We ran SevenNet-0 (machine-learned potential) on Sn on the Bi site (Sn(Bi)) in BiGaO3 (Pmc2_1) (site fraction 1/6) (remark: doubtful: it relaxed to a cell whose proportions differ from the given one's by over 8%) and found that its substitution energy E_sub is -0.1 eV.
We ran r2SCAN+SOC on a neutral Ga antisite on the S site (Ga(S)) in HfGaS (P4/nmm) (24-atom supercell) and found that its density of electronic states g(E) within roughly 0.4 eV on either side of the Fermi level is 0.274 states/eV per atom.
We ran PBEsol+D3 on a neutral Zn vacancy (V(Zn)) in LiNbO3-type ZnPbO3 (R3c) (40-atom simulation cell, with respect to the elemental phases) (remark: doubtful: it includes the strain energy of another functional's geometry) and found that its formation energy is 6.2 eV.
We ran r2SCAN on Zn substituting for W in delta-WN (P-6m2) (1 in 18) and found that its density of electronic states g(E) within roughly 0.4 eV on either side of the Fermi level is 0.430 states/eV per atom.